With r2SCAN + Boltzmann transport, we obtain for cubic Li2AuGa [F-43m, #216] (remark: this method missed its lab check) an electron-phonon resistivity ρe-ph at T = 295 K of 8.52 μΩ-cm, an electron-phonon resistivity ρe-ph at T = 373 K of 11.0 μΩ-cm and an electron-phonon resistivity ρe-ph at T = 673 K of 20.4 μΩ-cm.
Calculations on HCN adspecies on the Si termination of C54 TiSi2(111) with detailed balance with unit sticking on r2SCAN+rVV10//rev-vdW-DF2 (remark: the same calculation in rev-vdW-DF2 missed its lab check on binding energies) yield a log10 of the desorption rate constant in s⁻¹ at 200 °C of 0.1, a log10 of the desorption rate constant in s⁻¹ at 300 °C of 3.1 and a log10 of the desorption rate constant in s⁻¹ at 400 °C of 5.2.
Calculations on the reaction Si-H + HF → Si-F + H2 of one molecule with one Si-H bond in hydrogenated amorphous silicon carbonitride (SiCN:H) with 39% H (modelled as Si36N22C28H54) (at one 1.49 Å bond picked as typical, with the attacked Si bonded to 1 H and 3 C, and the leaving H to 1 Si) with r2SCAN on r2SCAN+rVV10 geometries (remark: not checked against measurements; the glass is a bond-switching model) yield a pre-reaction complex (PRC) formation energy from the free gas molecule and the empty glass host of -0.29 eV.
With r²SCAN, we obtain for wurtzite GaN with Lu on 33.3% of the cation sites (stress-free, one quasi-random Ga32Lu16N48 cell, single domain) (remark: the same calculation in r2SCAN+rVV10 missed its lab check) a d33 of 13.0 pm/V, a d31 of -5.3 pm/V, a d15 of -3.7 pm/V and a d33,f (clamped film, along c) of 7.39 pm/V.
Calculations on CH3C(C)CHC(C)CH3* dissociation into CH3C(C)CH* and CH3CC* on Ru(0001) with harmonic transition-state theory on r2SCAN+rVV10//rev-vdW-DF2 (remark: the same calculation in rev-vdW-DF2 missed its lab check on barriers) yield a log10 kf(200 °C) in s⁻¹ of -2.0, a log10 kf(300 °C) in s⁻¹ of 0.7, a log10 kf(400 °C) in s⁻¹ of 2.6 and a log10 of the site-normalized backward rate constant in s⁻¹ at unit coverages, 300 °C of 2.7.
With r²SCAN, we obtain for Rh(Ga) in cubic GaAs (remark: this charge state isn't settled) a Q_Bader(Rh), q = -2 of -0.17 e.
With transition-state theory on ωB97M-V//r2SCAN+rVV10 with a CCSD(T) cluster correction, we obtain for the reaction N-BCl2* + NH3 + NH3 → N-BCl(NH2)* + NH3·HCl (co-reactant's ligand exchange; following N-H* + BCl3 → N-BCl2* + HCl; the grafted B is bonded to one NH of the surface) on β-Si3N4 (0001) surface with NH2 and NH densities of 6.0 and 6.0 nm⁻², respectively (periodic surface cell, 1.50 nm²) (remark: r2SCAN+rVV10 missed its lab check on barriers; the products lie above the transition state) a base-10 logarithm of the rate constant (s⁻¹) at 100 °C, with the adsorbed state as the initial state of 5.7, a base-10 logarithm of the rate constant (s⁻¹) at 200 °C, with the adsorbed state as the initial state of 7.2, a base-10 logarithm of the rate constant (s⁻¹) at 300 °C, with the adsorbed state as the initial state of 8.2 and a base-10 logarithm of the rate constant (s⁻¹) at 400 °C, with the adsorbed state as the initial state of 8.8.
With r2SCAN-D4//ωB97X-D3(BJ), we obtain for the loss of Cl⁻ from MoO2ClI on gas-phase electron attachment to leave neutral MoO2I (remark: not checked against measurements) a thermodynamic threshold (T = 0 K) of 0.82 eV.
Calculations on a Hf atom (in C6H18HfN3; bonded to 3 N, and to 3 O of the surface) of the adsorbed product of the step O-H* + Hf(NMe2)4 → O-Hf(NMe2)3* + HNMe2 on OH-terminated MgO(111) with a bridging OH density of 13.1 nm⁻² (1.09 nm⁻² coverage) with r2SCAN on r2SCAN+rVV10 geometries (remark: the product may have lower forms) yield a Hf Bader charge (ground state) of 2.51 e, a final-state Bader charge of Hf, including the core-hole charge of 2.54 e and a Bader electron gain ΔN of the adsorbate in response to core ionization (overestimates the transferred charge) of 0.33.
Calculations on Cr(Cu) in cubic Cu2O [Pn-3m, #224] with HSE06 yield a nearest-neighbor Cr-O distance (charge state +1) of 1.93 Å, a Cr dopant offset from the lattice site at q = +1 of 0.00 Å, a nearest-neighbor Cr-O distance (charge state 0) of 1.95 Å and a Cr dopant offset from the lattice site at q = 0 of 0.00 Å.
Calculations on the reaction GeH4(g) → GeH3* + H* (dissociative adsorption) at the two atoms of one dimer (bare Ge and bare Ge) on clean 2×1 surface of pseudomorphic Si0.75Ge0.25(001) with the Si in-plane lattice parameter (in-plane strain −1.0%) (periodic surface cell, 2.36 nm²) with transition-state theory on RPBE//r2SCAN+rVV10 (remark: r2SCAN+rVV10 missed its lab check on barriers; one random arrangement of the alloy) yield a lg(r/s⁻¹) per free surface site, gas → TS, 1 Torr, 400 °C of -2.8, a lg(r/s⁻¹) per free surface site, gas → TS, 1 Torr, 600 °C of -1.4, a lg(r/s⁻¹) per free surface site, gas → TS, 1 Torr, 800 °C of -0.5 and a lg(r/s⁻¹) per free surface site, gas → TS, 1 Torr, 1000 °C of 0.2.
With r2SCAN+rVV10, we obtain for Si2H6 on Si(100)-(2×1) with each dimer atom capped by a single Cl (associative (non-dissociative) adsorption at 0.85 nm⁻²) (remark: not checked against measurements; at best metastable, as a reacted form is lower in r2SCAN+rVV10) a binding energy to the surface (negative if bound) of -0.23 eV.
With r2SCAN on HSE06 geometries, we obtain for the C(Si)–Ge(Si) pair in low quartz (SiO2) (charge +1, spin 1/2, about C1 symmetry, nucleus: Si with 4 O at 1.61 to 1.62 Å, 3.49 Å from the atom with the most spin) a spin density integrated over the atom's Voronoi cell of 0.000 electrons.
Calculations on an O atom (bonded to 1 In and 2 Ga; 3.56 Å from the defect) at interstitial H (charge +1; as a hydroxyl; nearest metals Ga at 2.3 Å, Zn at 2.5 Å, Zn at 2.6 Å, Ga at 2.6 Å and Zn at 2.8 Å) in amorphous InGaZnO4 cooled from the melt at 270 K/ps with r²SCAN (remark: not checked against measurements; a learned potential made the glass; includes a lasting rearrangement of the glass; without the cell's charged background, about 0.2 eV higher per unit of positive charge; with the core hole its sign may differ) yield an O 1s binding energy shift without final-state effects, relative to the O average in the defect-free film of 0.30 eV and an initial-state ΔBE(O 1s) vs. the same atom without the defect of 0.04 eV.
Calculations on the reaction CH3C(CH2)CH3* → CH3C(CH2)CH2* + H* on Al-terminated RuAl(100) precovered with 1.9 tmm per nm² (1.07 nm² cell, tmm: trimethylenemethane) with harmonic transition-state theory on rev-vdW-DF2 (remark: this method missed its lab check on clean surfaces' barriers; any barrier to entering the layer is left out) yield a base-10 logarithm of the reaction probability per incident gas molecule at 300 °C, if not blocked by the layer of -6.4.
With HSE06 (relaxed in HSE06), we obtain for H at an interstitial site in amorphous Ga-Zn oxide (Ga:Zn = 1:5 at. ratio) (EF at CBM, ½H2 as reference state, 150-atom structure no. 6) (remark: a learned potential made the glass; not checked against measurements; includes a lasting rearrangement of the glass) a lowest formation energy over all sites for a hydroxyl next to two trapped electrons at charge -1 of 0.44 eV.
Calculations on BCl3 adsorbed on amorphous Si2N2O substrate exposing 1.7 NH2, 3.4 OH and 3.4 NH sites per square nanometer (simulation cell cross-section 1.18 nm²) with rev-vdW-DF2//r2SCAN+rVV10 (remark: not checked against measurements; includes a surface proton's move; one patch of a glass that a learned potential made; the slab has a lower form) yield an E_ads of the molecule (negative = bound) of -1.46 eV.
Calculations on gaseous Sc(OMe)3⁺ (doublet, cation of: trimethoxoscandium) with ωB97X-D3(BJ) yield an energy of zero-point vibrations of 3.319 eV.
Calculations on a regular near-interface Si–Si bond in SiO2/Si(001) model 2 (1.9 Å into the Si from interface 1, total charge 0, reaction: Si-Si + H2O → Si-OH + H-Si) with HISS (remark: one path at one site in one model; not checked against measurements) yield a formation energy of the initial state from the neutral site and gas-phase H2O of -0.02 eV, an energy of the transition state with respect to the neutral site plus free H2O of 1.95 eV and a ΔEFS vs. neutral site + H2O(g) of -0.58 eV.
Calculations on tungsten as a solute on the (110) face of cubic Mo [Im-3m, #229] ((5 4 -1) vicinal slab, no reconstruction, steps ∥ [1-11], terraces 11.5 Å across, 1 W/8.1 Å of step, W-for-Mo substitution at the step edge) with PBEsol yield a height relative to the unrelaxed step edge of -0.17 Å, a lateral offset from the unrelaxed step edge toward the lower terrace of -0.11 Å and a shortest W-Mo interatomic distance of 2.50 Å.
Calculations on ScCl(NCO)⁻ formation by gas-phase elimination of atomic Cl from ScCl2(NCO)⁻ with ωB97M-V//ωB97X-D3(BJ) (remark: not checked against measurements) yield a reaction energy for dissociation at 0 K of 5.46 eV.
With r2SCAN+SOC + Boltzmann transport with a constant relaxation time, we obtain for tetragonal HfCuSiAs [P4/nmm, #129] (cell and coordinates from the r²SCAN meta-GGA) (remark: the same calculation in r2SCAN missed its lab check on Hall coefficients for a constant mean free path; a component's sign depends on the scattering that is assumed; so anisotropic that a polycrystal's value can lie far from the mean) an ordinary low-field Hall coefficient RH for B ∥ a at 295 K (negative for electrons) of -2.56 ×10⁻¹⁰ m³/C, an ordinary Hall resistivity per unit field ρH/B at 295 K for weak B along c (negative for electron-like conduction) of 5.03 ×10⁻¹⁰ m³/C and a 295 K ordinary Hall coeff. (low field, avg. over directions, − for electrons, + for holes) of -0.032 ×10⁻¹⁰ m³/C.
With binary-encounter-Bethe (BEB) theory on Hartree-Fock orbitals with an ωB97M-V threshold, we obtain for gaseous CrO2H(OiPr) (name: hydrido(isopropoxo)dioxochromium) (remark: not checked against measurements; its ionization threshold is unsure; Hartree-Fock's electronic state may differ from DFT's) a total cross section for ionization by electron impact at 12 eV of 0.126 Å², a total cross section for ionization by electron impact at 15 eV of 0.759 Å², a total cross section for ionization by electron impact at 20 eV of 3.41 Å², a total cross section for ionization by electron impact at 30 eV of 8.05 Å², a total cross section for ionization by electron impact at 50 eV of 12.6 Å² and a total cross section for ionization by electron impact at 70 eV of 14.1 Å².
Calculations on gaseous NCl3 (name: nitrogen trichloride) with ωB97M-V//ωB97X-D3(BJ) (remark: not checked against measurements) yield an adiabatic ionization potential of 9.51 eV, an electron affinity (vertical) of 0.87 eV and an adiabatic electron affinity (AEA) with a strongly stretched anion geometry of 2.34 eV.
With r²SCAN, we obtain for an O atom (bonded to 3 In and 1 Zn at 1.94 to 2.22 Å) in a-In–Ga–Zn–O with cation ratio In:Ga:Zn = 5:1:3 (pristine, quenched model 3) (remark: such values missed their lab check; a learned potential made the glass) a nuclear quadrupole coupling constant C_Q of ¹⁷O of 2.77 MHz and an asymmetry ηQ of the quadrupole coupling tensor of 0.20.
With r²SCAN, we obtain for monoclinic (P21/c) Hf0.75Zr0.25O2 with Sr on 6.25% of the cation sites and compensating vacancies on 3.12% of the O sites (stress-free, one quasi-random Hf23Zr7Sr2O62 cell) (remark: not checked against measurements) an ε∞ (mean) of 4.52.
Calculations on the gas-phase silylation reaction SiH3N(CH3)2 + SiH4 → Si2H6 + HN(CH3)2 with PBE0-D3(BJ)//ωB97X-D3(BJ) (remark: not checked against measurements) yield a ΔrH(298 K) of 35.8 kJ/mol.
Calculations on interstitial H in amorphous In-Ga-Zn oxide (In:Ga:Zn = 2:1:2) (mean over 3 sites with 1 In + 1 Zn around the hydroxyl's O) with HSE06 (remark: a learned potential made the glass; not checked against measurements) yield a lowest single-hop barrier for proton transfer to another O, charge +1 of 0.60 eV.
With r²SCAN, we obtain for S on O's site next to interstitial O in monoclinic HfO2 [P21/c] (charge -2, on the O site with 3 Hf at 2.04 to 2.14 Å, atom: Hf with 6 O at 2.11 to 2.19 Å and 1 S at 2.42 Å, 2.3 Å from the defect) a net Bader charge on Hf in the ground state of 2.54 e and a Δq_Bader(Hf) relative to the pristine bulk of -0.11 e.
Calculations on the gas-phase dissociation CuCp(NMe3) → Cu(NMe3) + Cp with ωB97M-V//ωB97X-D3(BJ) (remark: not checked against measurements) yield a BDE at 0 K of 3.31 eV.
With rev-vdW-DF2, we obtain for Zn in place of one Si atom 2.7 Å below the Si-terminated hexagonal MoSi2(10-11) surface a perpendicular height of zinc measured from the outermost atoms of the clean surface of -2.78 Å, an off-center displacement of Zn of 0.06 Å, a shortest Zn–Si distance of 2.54 Å, a shortest Zn–Mo distance of 2.60 Å, a Bader charge on Zn of 0.01 e and a largest atomic displacement in the host lattice of 0.08 Å.
With transition-state theory on optB88-vdW//r2SCAN+rVV10, we obtain for the reaction MoF6 → MoF5* + F* on Cu(100) (clean surface) (1.01 nm² periodic slab, gas held at 10 Pa) (remark: r2SCAN+rVV10 missed its lab check on sticking probabilities) an Ea(from adsorbed state, 250 °C) in the Arrhenius rate law of 1.12 eV, a log10[k(250 °C)/s⁻¹] for the adsorbed precursor state reacting of 0.8, a log10 of the reverse rate constant in s⁻¹ at 250 °C of 8.2 and a log10 of the forward turnover frequency in s⁻¹ at 250 °C, neglecting the reverse reaction of 0.8.